[PET-OMat-S (machine-learned potential)] YScAu2Ge2 [#156] (remark: without LO-TO splitting): ω_max(Γ) = 221 cm-1
[DFT-r2SCAN] phosphorus trioxide [#43] (remark: without LO-TO splitting): ω_max(Γ) = 999 cm-1